{"compound": "HfPt2Au", "space_group": "I4/mmm", "method": "r²SCAN", "mean atomic volume [Å³ per atom]": 16.7}
{"compound": "NaSr2CsCl6", "space_group": "R3", "system": "on the lattice of NaSr2TlCl6", "method": "r²SCAN", "frequency of the lowest Γ-point optical mode (negative values denote imaginary frequencies) [cm⁻¹]": 35.76, "direction-averaged optical dielectric constant": 2.496, "directionally averaged long-wavelength refractive index": 1.580, "optical anisotropy Δn (ne − no)": -0.007}
{"compound": "ZrSi3C4", "space_group": "P-4m2", "method": "GFN1-xTB (tight binding)", "remark": "doubtful: the cell is unstable against strain in DFT", "elastic constant C11 [GPa]": 346.9, "elastic constant C12 [GPa]": 62.08, "elastic constant C13 [GPa]": 124.3, "elastic constant C33 [GPa]": 236.3, "elastic constant C44 [GPa]": -5.00}
{"compound": "In4RhCu", "space_group": "I422", "method": "MACE-MPA-0 (machine-learned potential)", "bulk elastic modulus [GPa]": 74}
{"compound": "Fe3PbSb2", "space_group": "P-6m2", "method": "r²SCAN", "remark": "without LO-TO splitting", "ω_max(Γ) [cm⁻¹]": 228}
{"compound": "FrAgCu2TeSe", "space_group": "Cm", "system": "1 + 1 superlattice", "method": "PET-MAD-S 1.6+D3(BJ) (machine-learned potential)", "remark": "doubtful: it relaxed to a cell whose proportions differ from the given one's by over 8%", "bulk elastic modulus [GPa]": 19}
{"compound": "Zn2Sn2SSe2Te", "space_group": "Pmm2", "method": "PET-MAD-S 1.6 (machine-learned potential)", "mean atomic volume [Å³ per atom]": 23.6}
{"compound": "ZrPbO4", "space_group": "I-4m2", "method": "r²SCAN", "mean atomic volume [Å³ per atom]": 15.2}
{"compound": "monoclinic Cu2SiS3", "space_group": "Cc", "experiment": "a = 5.29, c = 10.156 Å (low-temperature form, 298 K, on the paper's own axes), density 3.63 g/cm³ (low-temperature)", "method": "r²SCAN", "lattice parameter a [Å]": 6.307, "unit-cell parameter b [Å]": 11.10, "cell length c [Å]": 6.289, "ρ_calc [g cm⁻³]": 3.993, "mean nearest-neighbour (NN) spacing [Å]": 2.177, "β angle of the conventional unit cell [deg]": 108.3}
{"compound": "YCuSn", "space_group": "P63mc", "system": "on the lattice of ZrCuSn", "method": "r²SCAN", "remark": "without LO-TO splitting", "ω_max(Γ) [cm⁻¹]": 241}
{"compound": "C11b Ti2Pd", "system": "-3% biaxial strain in the (100) plane", "method": "r²SCAN", "frequency of the lowest Γ-point optical mode (negative values denote imaginary frequencies) [cm⁻¹]": 157.9}
{"compound": "InAl5N4As2", "space_group": "R3", "system": "+2.4% biaxial strain in the (0001) plane, other dimensions held", "method": "GW (G0W0@r2SCAN)", "calculated min. direct gap [eV]": 2.450}
{"compound": "Sb4S5", "space_group": "P21", "method": "PET-OMAD-S+D3(BJ) (machine-learned potential)", "frequency of the lowest Γ-point optical mode (negative values denote imaginary frequencies) [cm⁻¹]": 31.83}
{"compound": "NaNCO", "space_group": "Cmcm", "method": "GGA-PBEsol", "mean atomic volume [Å³ per atom]": 14.4}
{"compound": "ordered ZrIn0.5Ga0.5", "space_group": "P4/mmm", "method": "GGA-PBEsol", "electronic density of states near the Fermi level (within about 0.2 eV) [states/eV per atom]": 0.676, "⟨vF⟩ [10⁵ m/s]": 4.169, "Hill shear modulus [GPa]": 54.20, "Hill Young's modulus EH [GPa]": 139.7, "elastic constant C11 [GPa]": 178.3, "elastic constant C12 [GPa]": 73.44}
{"compound": "PbSnSSe", "space_group": "R3m", "method": "r²SCAN", "remark": "doubtful: the gap is so narrow that the bands may be inverted", "effective mass of electrons [m₀]": 0.20}
{"compound": "hcp Pd", "space_group": "P63/mmc", "method": "EAM (force field)", "frequency of the lowest Γ-point optical mode (negative values denote imaginary frequencies) [cm⁻¹]": 80.30}
{"compound": "KH2SI", "space_group": "Pmma", "method": "r²SCAN", "mh* (harmonic average over directions) [m₀]": 1.539}
{"compound": "CoSb2-type IrN2", "system": "+1.5% uniaxial strain along [100]", "method": "HSE", "mean atomic volume [Å³ per atom]": 9.1}
{"compound": "CaGa2SiN4", "space_group": "I-42m", "system": "at 6 GPa", "method": "HSE", "calculated min. direct gap [eV]": 3.579}
{"compound": "RbScZnCl6", "space_group": "P312", "method": "GGA-PBEsol", "remark": "doubtful", "effective mass of electrons [m₀]": 1.70}
{"compound": "WMoRu2", "space_group": "Pmmm", "method": "HSE", "calculated band gap [eV]": 0.00}
{"compound": "ordered LiAlTe0.5Se1.5", "space_group": "C2", "method": "GGA-PBEsol", "mh* (harmonic average over directions) [m₀]": 0.527, "Hill shear modulus [GPa]": 15.80, "Hill Young's modulus EH [GPa]": 41.41, "maximum zone-centre vibrational frequency of the computational cell [cm⁻¹]": 370.6, "enthalpy of mixing ΔH_mix from the I-42d end members LiAlSe2 and LiAlTe2 [meV atom⁻¹]": 7.938, "Hill-averaged Poisson ratio": 0.310}
{"compound": "AgGaSnO4", "space_group": "I-4", "method": "r²SCAN", "E_form [eV/atom]": -1.35}
{"compound": "LaAlTe2", "space_group": "Pm", "system": "-2.4% uniaxial strain along [001]", "method": "GGA-PBEsol", "frequency of the lowest Γ-point optical mode (negative values denote imaginary frequencies) [cm⁻¹]": 76.59}
{"compound": "In4GaP2Sb3", "space_group": "R3m", "system": "+1.6% biaxial strain in the (0001) plane", "method": "GGA-PBEsol", "remark": "without LO-TO splitting", "ω_max(Γ) [cm⁻¹]": 301}
{"compound": "NiIn2", "space_group": "Fm-3m", "method": "MS2", "mean atomic volume [Å³ per atom]": 19.2}
{"compound": "SnO2", "space_group": "Pbca", "experiment": "SnO2 (P42/mnm): band gap 3.7 eV (n-type)", "method": "HSE12", "calculated band gap [eV]": 3.62}
{"compound": "Y2TiInN", "space_group": "P4/mmm", "method": "r²SCAN", "magnetic moment [μB/atom]": 0.36}
{"compound": "HgSc2Se2Te2", "space_group": "C2", "system": "+3% biaxial strain in the (001) plane, other dimensions held", "method": "r²SCAN", "strain energy [meV atom⁻¹]": 9.402, "mean biaxial stress (tension positive) [GPa]": 1.393}
{"compound": "ZrPt4Sn", "space_group": "F-43m", "system": "on the lattice of ZrNi4Sn", "method": "HSE", "remark": "without LO-TO splitting", "ω_max(Γ) [cm⁻¹]": 446}
{"compound": "Pd5In", "space_group": "P-6m2", "system": "on the lattice of Ag5In", "method": "r²SCAN", "electron-phonon resistivity at 300 K [uOhm cm]": 55.4}